{"formula": "lone W atom on a substrate-free h-BN monolayer having a divacancy", "xc": "rev-vdW-DF2 on r2SCAN+rVV10 geometries", "remark": "the same calculation in r2SCAN+rVV10 missed its lab check", "Eb at the lowest-energy site, relative to the free atom (positive = bound) [eV]": 9.30, "energy at the penetration transition state, referenced to the free atom [eV]": -8.41, "energy of the most strongly bound site measured from the adatom state on the pristine sheet [eV]": -8.96, "energy at the through-sheet saddle point with respect to an adatom on the defect-free sheet [eV]": -8.06}
{"formula": "low-density amorphous form of SiO₂", "case": "one H2 molecule, in the limiting constriction of one cell, whose centre lies 3.24 Å from the nearest atom of the undistorted network, shortest contact 2.95 Å for H···O", "xc": "PBE0-D3(BJ) on r2SCAN+rVV10 geometries", "remark": "not checked against measurements; the glass is a bond-switching model; the top is approximate, as no saddle converged", "permeation activation energy EP (maximum along the most favorable pathway through the glass, measured from the free gas) [eV]": -0.09, "diffusion barrier (highest point on the lowest-barrier path through the glass, relative to the lowest-energy site) [eV]": 0.05}
{"formula": "CH₃N(CH)CH₂CN(CH₃)CH₃* + O* → CH₃N(C)CH₂CN(CH₃)CH₃* + OH* on Ni(111)", "xc": "RPBE//rev-vdW-DF2", "remark": "a lower path, on which other bonds change too, may exist", "energy barrier measured from the isolated adsorbed reactants [eV]": 1.16}
{"formula": "the reaction Mo(OH)Cl4* → MoCl4* + OH* on Si-terminated tetragonal MoSi2(112)", "xc": "rev-vdW-DF2", "remark": "this method missed its lab check; no saddle was found on the path; further bonds break past the saddle", "barrier along the proposed path, relative to the adsorbed reactant [eV]": 0.00}
{"formula": "zircon-type HfO₄Si", "case": "point defect Sb_Hf, minimum-energy configuration at every charge state", "xc": "HSE", "remark": "not checked against measurements", "change in defect formation energy at -1.5% volumetric strain under hydrostatic deformation, charge state -1, Fermi level at the VBM [meV]": 247, "change in defect formation energy at +1.5% volumetric strain under hydrostatic deformation, charge state -1, Fermi level at the VBM [meV]": -246, "strain-induced shift in formation energy under -2% in-plane biaxial strain on (001), q = -1, EF = E_VBM [meV]": 444, "strain-induced shift in formation energy under +2% in-plane biaxial strain on (001), q = -1, EF = E_VBM [meV]": -421, "formation energy relative to the unstrained crystal at -1% strain under [100] uniaxial stress, charge -1, Fermi energy at the valence band edge [meV]": 102, "formation energy relative to the unstrained crystal at +1% strain under [100] uniaxial stress, charge -1, Fermi energy at the valence band edge [meV]": -103}
{"formula": "the gas-phase dissociative ionization e⁻ + MnO3Cl → MnO2Cl⁺ + O + 2 e⁻", "xc": "ωB97M-V//ωB97X-D3(BJ)", "remark": "not checked against measurements; unsure, as CCSD(T) disagrees; the double hybrid and the other functionals disagree; spin-contaminated", "0 K thermochemical threshold energy [eV]": 13.67}
{"formula": "In₂LiPt", "sg": "Fm3̄m", "xc": "RPBE + Boltzmann transport with electron-phonon scattering", "remark": "the same calculation in r2SCAN missed its lab check on Hall coefficients for a constant mean free path", "weak-field ordinary Hall coefficient at 295 K [×10⁻¹⁰ m³/C]": 2.01, "phonon-limited Hall mobility μH at 295 K [cm²/Vs]": 21}
{"formula": "gaseous SnHCl", "case": "name: chlorohydridotin", "xc": "binary-encounter-Bethe (BEB) theory on Hartree-Fock orbitals with an ωB97M-V threshold", "remark": "not checked against measurements", "total EI cross section (70 eV) [Å²]": 7.98, "total EI cross section (100 eV) [Å²]": 7.34, "total EI cross section (200 eV) [Å²]": 5.37, "total EI cross section (500 eV) [Å²]": 2.96, "total EI cross section (1000 eV) [Å²]": 1.75}
{"formula": "AlN", "case": "point defect Co_Al, charge state -1, 3 unpaired electrons, free-carrier scattering neglected, defect concentration 1 × 10²⁰ cm⁻³, T = 300 K, RTA", "xc": "PBEsol (partly with r2SCAN force constants) + T-matrix and Boltzmann transport", "remark": "the same calculation in r2SCAN missed its lab check on dopants that give free carriers; the defect's scattering is probably a little low; leaves out scattering by the defect's spin or reorientation", "frequency below which phonons contribute 50% of κL [THz]": 3.2, "mean free path below which phonons carry 50% of the heat [nm]": 380}
{"formula": "C", "sg": "Fd-3m", "case": "B on C's site next to B on C's site, charge 0, atom: C with 1 B at 1.53 Å and 3 C at 1.53 to 1.57 Å, 1.5 Å from the defect", "xc": "PBEsol ΔSCF on r2SCAN geometries", "remark": "such values missed their lab check", "C 1s core-level shift (CLS) referenced to the ideal bulk crystal [eV]": -0.95}
{"formula": "GaInO₄Zn", "sg": "P2/m", "case": "(Fᵢ + Mg_Zn) complex, Ga and Zn ordered in rows, charge 0, spin 1/2, about C1 symmetry, nucleus: O with 1 Ga at 1.81 Å, 1 Zn at 2.08 Å and 1 Mg at 2.18 Å, with the most spin", "xc": "HSE", "remark": "a lower, rearranged state exists", "p-orbital spin population in the atom's PAW sphere [electrons]": 0.537}
{"formula": "GaN", "sg": "F4̄3m", "case": "As_Ga at the (111) intrinsic stacking fault, q = 0", "xc": "r²SCAN", "remark": "not checked against measurements; a lower structure may be missing", "E_seg at the site nearest the fault plane, negative for binding [eV]": -0.130, "minimum segregation energy among sites near the fault, negative if attractive [eV]": -0.156, "change in fault energy per 1% of sites, estimated for a dilute random solid solution [mJ/m²]": -9.4}
{"formula": "Si", "case": "point defect Cᵢ, orthorhombic C_2v center, charge q = +1", "xc": "HSE06 at r2SCAN's lattice", "C–Si bond distance (shortest at the defect center) in a 64-site supercell [Å]": 1.764}
{"formula": "one Li atom on a substrate-free 1T-SnS₂ single layer with an isolated S vacancy in the upper atomic plane of S", "xc": "HSE06+rVV10 on r2SCAN+rVV10 geometries", "remark": "not checked against measurements", "penetration barrier from above, relative to the landing site [eV]": 1.47, "penetration barrier from below, relative to the landing site [eV]": 2.13}
{"formula": "isolated neutral Sn–Lu atom pair", "case": "lowest-energy state found, zero impact parameter, as a function of c.m. collision energy", "xc": "scalar-relativistic ωB97M-V", "remark": "not checked against measurements", "r_min at 1 eV [Å]": 2.173, "r_min at 3 eV [Å]": 2.046, "r_min at 10 eV [Å]": 1.800, "r_min at 30 eV [Å]": 1.535, "r_min at 100 eV [Å]": 1.237, "r_min at 300 eV [Å]": 0.974}
{"formula": "clean (110) surface of tungsten", "case": "I atom (bonded to Hf, and to W of the surface; one of 2 alike) of intact adsorbed HfI4, adsorption density 0.88 nm⁻²", "xc": "r2SCAN ΔSCF on r2SCAN+rVV10 geometries", "remark": "its lab check passed, but had no case like this; partly dissociated, with a bond stretched by over 18%", "binding energy Eb of the iodine 3d5/2 level with respect to the Fermi energy after calibration to one experimental line [eV]": 619.96}
{"formula": "zinc-blende AlP", "sg": "F4̄3m", "case": "point defect Siᵢ", "xc": "HSE", "remark": "the guest may have taken a host atom's site", "closest silicon–phosphorus distance, charge state +4 [Å]": 2.26}
{"formula": "CH₃* on Mo(321)", "xc": "rev-vdW-DF2", "remark": "this method missed its lab check", "adsorption energy E_ads (negative = bound) [eV]": -2.82, "formation energy relative to CH₄(g) and H₂(g) [eV]": -0.36}
{"formula": "In_Al at the 180° (213̄0) domain wall in wurtzite AlN", "case": "kinked IDB*, kink spacing 2½ cells, migrating by kink motion, charge state 0, one defect per 82 Å² of wall", "xc": "r2SCAN+rVV10", "d_min(In) at the lowest-energy domain-wall site [Å]": 2.09, "In Bader charge at the energetically favored wall site [e]": 1.56, "distance from In to its nearest bonded neighbour in the preferred domain [Å]": 2.09, "net atomic charge of In from Bader analysis, preferred domain [e]": 1.56}
{"formula": "an O vacancy with added NH near the interface of amorphous HfO2 on amorphous In2O3", "case": "0.6 Å into the amorphous In2O3 from interface 1", "xc": "r²SCAN", "remark": "one site in one model; the passivant doesn't stay bonded at the defect; this method missed its lab check", "O-H bond length, charge state +4 [Å]": 0.982, "harmonic O–H stretching wavenumber in charge state +4 [1/cm]": 3416, "anharmonic O-H stretch LVM frequency, charge state +4 [1/cm]": 3143, "harmonic O-D stretching-mode wavenumber in the +4 charge state [1/cm]": 2487, "anharmonic O-D stretch wavenumber at charge state +4 [1/cm]": 2344}
{"formula": "zinc-blende Ge₀.₅Si₀.₅", "case": "point defect Ta_Ge, modeled as ordered, net defect charge -1 e, 2S = 2, defects at 1 × 10²⁶ m⁻³, scattering by free carriers omitted", "xc": "HSE06 (partly with r2SCAN force constants) + T-matrix and Boltzmann transport", "remark": "the same calculation in r2SCAN missed its lab check on dopants that give free carriers; leaves out scattering by the defect's spin or reorientation; from a small supercell, whose images affect the defect strongly; the real, disordered material conducts heat much less well", "LTC at 300 K with a 20 nm boundary MFP [W/m·K]": 7.26, "LTC at 300 K with a 100 nm boundary MFP [W/m·K]": 13.7, "LTC at 300 K with a 1000 nm boundary MFP [W/m·K]": 22.3}
{"formula": "gas-phase ion-pair formation e⁻ + ZrCl4(OMe2) → ZrCl4⁻ + Me2O⁺ + e⁻", "xc": "ωB97M-V//ωB97X-D3(BJ)", "remark": "not checked against measurements", "0 K thermochemical threshold energy [eV]": 8.81}
{"formula": "bare (100) face of TiN", "case": "(1-ethyl-1,4-cyclohexadiene)(ethylbenzene)ruthenium adsorbed on a full inhibitor layer of 3-hexyne (bound by hexyne → C6H9* + ½ H2; 2.8 per nm²), in-plane cell area 1.78 nm², pressure of the gas 10 Pa", "xc": "transition-state theory on rev-vdW-DF2//r2SCAN+rVV10", "remark": "not checked against measurements; with estimated vibrations", "base-10 logarithm of the equilibrium fractional coverage of the intact adsorbate at 250 °C, without reactions": -9.1}
{"formula": "monoclinic HfO₂", "case": "(Oᵢ + Oᵢ) complex, minimum-energy configuration at every charge state", "xc": "DD-r2SCAN", "remark": "the supercell may bias an open shell's anisotropy; not checked against measurements", "lowest eigenvalue of the elastic dipole tensor in charge state +1, with the Fermi level at the VBM (positive for lattice expansion) [eV]": 6.5, "middle eigenvalue of the elastic dipole tensor, charge state +1, EF at the valence band maximum (positive for lattice expansion) [eV]": 14.6, "most positive principal value of the elastic dipole tensor for charge state +1, Fermi level pinned at the VBM (positive for an expansive defect) [eV]": 16.5}